{"compound": "TaNb3N4 (tantalum niobium nitride)", "space_group": "C2", "method": "BLYP", "remark": "doubtful: it includes the strain energy of another functional's geometry", "excess enthalpy over a mechanical mixture of I41md NbN and I41md TaN [meV atom⁻¹]": -3.007}